At the r2SCAN+rVV10 level, the reaction MoCl5 → MoCl4* + Cl* at a full inhibitor layer of aniline (bound by aniline → C6H6N* + H*; 1.4 per nm²) on dried amorphous SiO2, with strained, exposed Si and 1.4 free OH per nm² (1.45 nm² cell) (remark: not checked against measurements; one patch of a glass that a learned potential made; the slab has a lower form) shows a saddle-point energy relative to the isolated reactants of 0.34 eV, an E_a from the adsorbed state of 1.49 eV and an energy of the adsorbed products relative to the separated reactants of -0.90 eV.
According to HSE06, Ge_Zn with added H near the a-HfO₂/a-InGaZn₄O₇ interface (a-InGaZn₄O₇ side of interface 1, d = 2.3 Å) (remark: one site in one model; not checked against measurements) has an energy required to remove the H atom to a free atom, with the Fermi level at the VBM of amorphous InGaZn₄O₇ of 5.50 eV, an E_bind of H (isolated-atom reference, positive = stable against loss of the atom), E_F at mid-gap of amorphous InGaZn₄O₇ of 4.26 eV and a binding energy with respect to atomic H (positive = exothermic binding) at E_F = E_C of amorphous InGaZn₄O₇ of 3.02 eV.
At the LAK ΔSCF on r2SCAN geometries level, an O atom (neighbours Ga at 1.86 Å (which has 4 O), Zn at 1.98 Å (4 O), Zn at 2.24 Å (4 O), In at 2.25 Å (5 O); 2.43 Å from the defect) at an O vacancy (charge +2; the missing O was bonded to 2 In, 1 Ga and 1 Zn; nearest metals Ga at 2.1 Å, In at 2.4 Å, Zn at 2.6 Å, In at 2.8 Å and Zn at 3.2 Å) in InGaZnO₄ (amorphous) (remark: not checked against measurements; a learned potential made the glass; includes a lasting rearrangement of the glass; without the cell's charged background, about 0.2 eV higher per unit of positive charge) shows an O 1s BE shift vs. mean O BE of the defect-free film of 0.66 eV.
At the PBEsol level, polar orthorhombic Hf₀.₅Zr₀.₅O₂ (space group 29) with cation-site Y at 6.25% and compensating O vacancies on 1.56% of the O sublattice (ε_biax = +1%, (111) film, one Hf₁₅Zr₁₅Y₂O₆₃ SQS, monodomain, axes: 1 long, 3 along P (P = 0 in fluorite)) (remark: not checked against measurements) shows a stiffness tensor element c11 of 333 GPa, a stiffness tensor element c22 of 365 GPa, a stiffness tensor element c33 of 363 GPa, a stiffness tensor element c23 of 120 GPa, a stiffness tensor element c13 of 102 GPa and a stiffness tensor element c12 of 130 GPa.
At the ωB97M-V//ωB97X-D3(BJ) level, gaseous Ir(CO)(NH3) (name: ammine(carbonyl)iridium) (remark: not checked against measurements; unsure, as CCSD(T) disagrees; includes a large, rough spin-orbit shift) shows a vertical electron affinity of 0.11 eV, an electron affinity E(optimized neutral) − E(optimized anion) of 0.24 eV and a vertical electron detachment energy of the anion of 0.31 eV.
According to DD-r2SCAN, the Tiᵢ defect in beta-trisilicon tetranitride (P6₃/m) (spin-polarized, total moment 3 μB at charge state +1 and 2 μB at charge state 0) (remark: one charge is never the lowest (negative U); such values missed their lab check) has a vertical emission energy for radiative electron capture at charge state +1 of 0.50 eV, a vertical optical ionization energy, electron to the conduction band, initial charge state 0 of 2.01 eV, an E_em^vert (h⁺ capture, initial q = 0) of 4.94 eV and a vertical photoionisation energy for hole release from charge state +1 of 6.45 eV.
At the HSE06 level, F on O's site next to a vacancy of O in monoclinic HfO2 (P21/c) (charge 0, spin 1/2, on the O site with 4 Hf at a mean 2.20 Å and the O site with 3 Hf at a mean 2.08 Å, about C1 symmetry, nucleus: O with 4 Hf at 2.11 to 2.25 Å, 3.92 Å from the atom with the most spin) shows a spin-up minus spin-down p occupation in the atom's PAW sphere of 0.012 electrons.
According to rev-vdW-DF2, the surface step Rh(CH₃)(CO)₂* + H* → Rh(CO)₂* + CH₄* on the (111) face of rhodium has a transition-state Rh–C bond length for the bond being broken of 2.23 Å, a transition-state C–H distance for the bond being formed of 1.52 Å, a TS imaginary mode frequency with a frozen slab (absolute value) of 939 cm^-1, a q_ads(TS), net Bader charge of -0.06 e and a ΔE_ZPE‡ for the forward reaction of -0.02 eV.
At the r2SCAN-D4//ωB97X-D3(BJ) level, the gas-phase dissociative ionization e⁻ + tBuBr → CH3CBr(CH2)CH3⁺ (rearranged) + H + 2 e⁻ (parent molecule: tert-butyl bromide) shows a 0 K thermochemical threshold energy of 10.93 eV.
At the r2SCAN + T-matrix and Boltzmann transport level, Si on Zn's site in wurtzite ZnO (P63mc) (charge +2, no free-carrier scattering, 1e20 defects/cm³, 300 K, relaxation-time approximation) (remark: this method missed its lab check on dopants that give free carriers; the defect's scattering is probably a little low) shows a frequency below which phonons carry 50% of the heat of 1.9 THz and a Λ_ph at 50% cumulative κ_ph of 130 nm.
According to rev-vdW-DF2//r2SCAN+rVV10, the reaction O(surface) + F2(g) → 2 F(surface) + 1/2 O2(g) on initially pristine α-Al₂O₃(0001) after substitution of 2 F for each of 0.7 O atoms per nm² (simulation cell with a 1.37 nm² cross-section parallel to the surface) (remark: not checked against measurements) has a mean energy of reaction for building up this coverage from zero of -5.47 eV.
At the scalar-relativistic r2SCAN level, a free pair of neutral niobium and iodine atoms (lowest of the calculated electronic states) shows a HOMO level at 0.35 Å separation of -5.20 eV, a HOMO level at 0.4 Å separation of -4.48 eV, a HOMO level at 0.45 Å separation of -4.58 eV, a HOMO level at 0.5 Å separation of -3.75 eV, a HOMO level at 0.6 Å separation of -2.62 eV and a HOMO level at 0.7 Å separation of -3.75 eV.
At the rev-vdW-DF2 level, the surface step CH₂C(C)C(C)CH₂O* + O* → CH₂C(C)C(C)CHO* + OH* on the (0001) face of ruthenium (remark: not checked against measurements) shows a reaction energy at infinite separation of the adsorbed species of 0.45 eV.
According to r2SCAN+rVV10, initially bare Si(100), with buckled dimers (p(2×2)), after adsorbing 3.4 Cl per nm² (1.18 nm² cell) has an avg. Bader partial charge, added Cl on 1 Si of -0.77 e and a mean Cl-Si bond length for added Cl bonded to 1 Si of 2.065 Å.
According to LDA, Y-doped wurtzite AlN (16.7% of cations replaced), dopants in full columns along [0001] (σ = 0, Al₄₀Y₈N₄₈ supercell, monodomain) (remark: not checked against measurements) has a stiffness tensor element c11 of 316 GPa, a stiffness tensor element c12 of 150 GPa, a stiffness tensor element c13 of 117 GPa, a stiffness tensor element c33 of 309 GPa and a stiffness tensor element c44 of 96 GPa.
At the ωB97X-D3(BJ) level, gaseous Ga(NHMe)3⁺ (doublet, cation of: tris(methylamido)gallium) shows a zero-point vibrational energy of 4.401 eV.
According to harmonic transition-state theory on rev-vdW-DF2, the surface reaction Al(CH₃CH(CH₂)CH₃)3F(ads) → Al(CH₃CH(CH₂)CH₃)2F(ads) + CH₃CH(CH₂)CH₃(ads) on aluminum-terminated Al₃Ta(110) (remark: this method missed its lab check on barriers; the barrier may be too low, as DFT didn't follow the whole path) has a log10(k_f/s⁻¹) at 200 °C of 5.7, a log10(k_f/s⁻¹) at 300 °C of 6.9, a log10(k_f/s⁻¹) at 400 °C of 7.7 and a lg(k_rev/s⁻¹) at 300 °C, site-normalised, unit coverages of 3.3.
At the r2SCAN with HSE06 band edges level, the As_O defect in zircon-type ZrSiO₄ (remark: such peaks were too low in GaN; this method missed its lab check on levels) shows an emission maximum assuming radiative hole capture by a center of charge -1 of 3.10 eV.
According to DD-RSH-CAM, the Cuᵢ defect in ceria (cerium(IV) oxide) (remark: a lower state may be missing; a charge may not be stable; a further charge may be stable; this method missed its lab check) has a highest stable charge state of 3 e.
At the rev-vdW-DF2//PBE0-D3(BJ) level, the gas-phase reaction Al(Me-amd)Cl2 → Al(CH3)Cl2 + CH3NCNCH3 (Me-amd: N,N'-dimethylacetamidinate) (remark: not checked against measurements) shows a ΔH_rxn at 298 K of 260.1 kJ mol⁻¹.
At the B2GP-PLYP-D3(BJ)//ωB97X-D3(BJ) level, the gas-phase dissociation LaCp3 → LaCp2 + Cp (remark: not checked against measurements) shows a 0 K bond dissociation energy of 4.43 eV.
At the PBEsol ΔSCF on HSE06 geometries level, an N atom (bonded to 2 Si at 1.61 to 1.64 Å with an angle of 116°; 4.1 Å into the amorphous Si3N4 from the interface) in a stack of amorphous Al₂O₃/amorphous Si₃N₄ heterostructure (remark: atoms' shifts narrowly missed their lab check; one small model of the interface) shows a ΔE_B(N 1s) referenced to the average line position inside the a-Si₃N₄ layer of -1.97 eV, a N 1s XPS shift (initial-state part, referenced to the average peak position inside the amorphous Si₃N₄ film) of -1.72 eV and a N 1s binding-energy shift due to final-state effects (reference: average line inside the amorphous Si₃N₄ film) of -0.25 eV.
According to transition-state theory with Eckart tunneling on CCSD(T)//ωB97X-D3(BJ), the homogeneous gas reaction in which Ru(CH₂CHCHCH₂)(CO)₂ oxidatively adds NH₃ to afford RuH(CH₂CHCHCH₂)(NH₂)(CO)₂ (remark: the same calculation in ωB97M-V missed its lab check on rates; part of the path wasn't followed, so the barrier may be higher; may be far slower at low pressure; its basis overbinds saddles with such heavy atoms, so the barrier is probably too low) has a log10 k_HPL at 100 °C (k in cm³/molecule/s) of -25.7, a log10 k_HPL at 200 °C (k in cm³/molecule/s) of -23.2, a log10 k_HPL at 300 °C (k in cm³/molecule/s) of -21.5 and a log10 k_HPL at 400 °C (k in cm³/molecule/s) of -20.3.
At the r2SCAN+rVV10 level, the reaction Mg(C5H5)2(g) + H* → MgC5H5* + C5H6(g) (exchange with a surface group; the molecule's C atom bonds to the surface group's H atom, and the rest of the molecule stays on the surface) at a surface N atom on H-covered In0.25Ga0.75N(000-1) (H on three top atoms in four, 1.11 nm² cell) (remark: not checked against measurements; a higher saddle may lie on the way; a lower path may exist; one random arrangement of the alloy) shows an activation barrier from the adsorbed state of 2.44 eV, an energy of the transition state above the separated reactants of 1.27 eV, a ΔE‡_rev (adsorbed products) of 1.63 eV and an effective energy barrier including the desorption step (largest climb from any state to any later state) of 2.44 eV.
According to ωB97M-V//ωB97X-D3(BJ), the gas-phase dissociative ionization e⁻ + SF5Cl → SF4Cl⁺ + F + 2 e⁻ (remark: not checked against measurements) has a 0 K thermochemical threshold energy of 13.21 eV.
According to ωB97X-D3(BJ), gaseous SiCl2Br (name: bromodichlorosilyl radical) has a zero-point vibrational energy of 0.129 eV.
At the r2SCAN-D4//ωB97X-D3(BJ) level, the gas-phase dissociation SnCl4(thf) → SnCl4 + THF (thf: tetrahydrofuran) (remark: not checked against measurements) shows a 0 K bond dissociation energy of 0.56 eV.
At the rev-vdW-DF2 level, the CH(ads) layer on NiSi(010) (Ni/Si-term., b < a < c) (1.16 nm² of surface per periodic cell) shows a work function at an adsorbate density of 0.9 nm⁻² of 4.89 eV, a mean atoms-in-molecules (Bader) net charge per adsorbate at 0.9 per square nanometre of -1.55 e, a work function at an adsorbate density of 3.5 nm⁻² of 4.52 eV, a mean atoms-in-molecules (Bader) net charge per adsorbate at 3.5 per square nanometre of -1.59 e, a work function at an adsorbate density of 5.2 nm⁻² of 4.46 eV and a mean atoms-in-molecules (Bader) net charge per adsorbate at 5.2 per square nanometre of -1.66 e.
At the ωB97X-D3(BJ) level, gaseous Ru(C4H6) (name: (butadiene)ruthenium) shows a zero-point vibrational energy of 2.394 eV.
At the PBEsol level, Cu_4 on clean TaC(100) (most stable structure located, not reacted with the substrate) (remark: the same calculation in r2SCAN+rVV10 missed its lab check) shows a −E_form per atom of the adsorbed cluster, relative to isolated adatoms (positive = stable) of 0.72 eV, a reaction energy for cluster(N) → cluster(N−1) + isolated adatom, all adsorbed of 0.94 eV, an excess energy per atom relative to the bulk metal of 0.74 eV, an E_b/n relative to isolated gas-phase atoms (positive = bound) of 3.33 eV and a binding energy relative to separate adsorbed clusters of 2 and 2 atoms (positive if bound) of 0.75 eV.
At the LAK with a full core hole on r2SCAN geometries level, an O atom (neighbours Zn at 1.95 Å (which has 4 O), In at 2.05 Å (5 O), In at 2.11 Å (6 O)) in amorphous indium-zinc oxide (1:1 In:Zn) (defect-free, melt-quenched sample 1, broadened by 1 eV, energy scale aligned to the experimental peak of ZnO) (remark: not checked against measurements; a learned potential made the glass) shows a σ_peak (O K-edge absorption, 1st of 3 peaks) of 0.93 Mb, a X-ray absorption cross-section σ at the 2nd of 3 O K-edge peaks of 0.75 Mb and a σ_peak (O K-edge XAS, peak 3 of 3) of 0.49 Mb.
According to RPBE + Boltzmann transport with electron-phonon scattering, CaAuBi (F-43m) (remark: the same calculation in r2SCAN missed its lab check on Hall coefficients for a constant mean free path; without dispersion, so weakly bound layers or chains may lie too far apart) has an ordinary low-field Hall coefficient R_H at 295 K (negative for electrons) of -37.2 ×10⁻¹⁰ m³/C and a phonon-limited Hall mobility μ_H at 295 K of 130 cm2/V·s.